Simulation summary

crystal, space group, functional, result
monoclinic PrBaLiO3, P2_1/m, DFT (r2SCAN), effective mass of electrons along the crystallographic b axis 0.41 mₑ; effective mass of electrons at an angle of 3° to the crystallographic c axis 0.51 mₑ; electron eff. mass (3° off the (100) normal) 3.5 mₑ
H2S·2HF, P1, r2SCAN+rVV10, electron eff. mass (16° off the (100) normal) 0.47 mₑ; conduction-band effective mass at 25° from [11−1] 0.56 mₑ; conduction-band effective mass at 16° from [011] 0.66 mₑ
trigonal NbPaSrO6, P-31c, DFT (r2SCAN), electron mass m* in the basal (ab) plane 8.1 mₑ
MnV2O6, P-31m, r2SCAN+U, electron mass m* in the basal (ab) plane 3.3 mₑ; electron mass parallel to the c-axis 25 mₑ
monoclinic YbKBr3, Cm, r2SCAN+rVV10, conduction-band effective mass at 23° from [101] 0.40 mₑ; effective mass of electrons in the plane perpendicular to that direction 0.39 mₑ
triclinic C14H22O8P2S2, P-1, r2SCAN+rVV10, electron effective mass me* along the a direction 5.5 mₑ; electron effective mass at 3° from the normal to the ab plane 23 mₑ
tetragonal TiZr3Ba4O12, P4/mmm, DFT (r2SCAN), electron mass m* in the basal (ab) plane 0.55 mₑ
triclinic TcTl2BrCl6, P1, r2SCAN+rVV10, electron effective mass at 9° from the normal to the ab plane 2.3 mₑ; conduction-band effective mass at 30° from [110] 4.4 mₑ; electron effective mass me* (4° off the b-axis) 4.9 mₑ
K3BiCd2O6, C2/m, DFT (r2SCAN), conduction-band effective mass at 4° from the a axis 0.38 mₑ; effective mass of electrons along the crystallographic b axis 0.40 mₑ; electron effective mass at 4° from the normal to the ab plane 0.50 mₑ
triclinic GdLiP2S6, P-1, DFT (r2SCAN), conduction-band effective mass at 10° from [01−1] 36 mₑ
tetragonal AgK5I4, I4/mmm, r2SCAN+rVV10, electron mass m* in the basal (ab) plane 0.40 mₑ
triclinic C18H32Cl2N12O4Zn, P-1, r2SCAN+rVV10, electron eff. mass (11° off the (100) normal) 1.4 mₑ; electron effective mass me* (10° off the b-axis) 2.0 mₑ; electron effective mass at 2° from the normal to the ab plane 14 mₑ
SrCoAsO6, P312, r2SCAN+U, electron mass m* in the basal (ab) plane 5.0 mₑ; electron mass parallel to the c-axis 6.9 mₑ
triclinic C7H10O5, P1, r2SCAN+rVV10, conduction-band effective mass at 7° from [110] 2.8 mₑ; conduction-band effective mass at 12° from [011] 16 mₑ; conduction-band effective mass at 14° from [1−11] 30 mₑ
r-BS, R-3m, r2SCAN+rVV10, electron mass m* in the basal (ab) plane 0.35 mₑ; electron mass parallel to the c-axis 1.1 mₑ
triclinic C14H22N8O12, P-1, r2SCAN+rVV10, conduction-band effective mass at 3° from the a axis 3.4 mₑ; conduction-band effective mass 7° off the ac-plane normal 20 mₑ